compound  space group  system  theory  remark  result
SrCaPd4In2  P-6m2  neutral In-on-Ca antisite, 32-atom cell  HISS  -  average DOS within approximately ±0.4 eV of the Fermi level 0.372 states/eV per atom
RbScHgF6  P312, trigonal  -  SevenNet-0 (machine-learned potential)  -  ΔE_f -2.85 eV/atom
Sr2Bi2O5  Pnma, orthorhombic  -  DFT-LDA  doubtful: it includes the strain energy of another functional's geometry  ΔE_f -2.21 eV/atom
Zr3GeO8  I-42m  Ti substituting for Zr (8-fold site), 1 in 12  r2SCAN+SOC  -  calculated largest energy gap near the Fermi level 2.727 eV; calculated energy gap between occupied and unoccupied states 2.727 eV
Mg3Gd2Ni2  Cmmm, orthorhombic  -  PET-OMat-S (machine-learned potential)  -  average volume per atom 22.1 Å3/atom
Mo6S7Br  P1, triclinic  middle pair  r2SCAN meta-GGA  -  energy of the pair relative to the two isolated defects 0.578 eV
NbPt3  -  slab model of the (100) surface, ≈9 Å thick, Pt → Ni substitution at the outermost Pt sites  r2SCAN meta-GGA  -  average DOS within approximately ±0.2 eV of the Fermi level 0.661 states/eV per atom
Ti2NiAl(100) surface  I4/mmm, tetragonal  6.2 Å thin film  HSEsol  -  calculated E_gap 0.00 eV
PtPd2Te3Se3  R3  sheet, 3 layers  r2SCAN+D3(BJ)  -  mean nearest-neighbour (NN) spacing 2.592 Å; height difference Δz between the highest and lowest atoms 12.84 Å; mean interlayer distance 5.070 Å
LiO2Cl  P42/ncm, tetragonal  isolated sheet, layer count 1  HSE12s  -  calculated E_gap 5.73 eV
Cd5Zn2Se7  R3m, rhombohedral  -  HSE06 hybrid DFT  -  ΔE_f -0.78 eV/atom
sodium hexachloropalladate(IV)  R-3, rhombohedral  isolated sheet, 4-layer-thick film  HSE06+D3  doubtful: the cell may not be fully relaxed  height difference Δz between the highest and lowest atoms 19.04 Å; mean interlayer distance 5.446 Å